DFT results

[r²SCAN] Zr4SnSi in P4/mcc: real relative permittivity (n² − k²) at 633 nm = 1.0, imaginary part of the dielectric function at 633 nm = 18
[r²SCAN] orthorhombic VMo₂B₂ in Cmmm: density of states at the Fermi level = 0.42 per eV per atom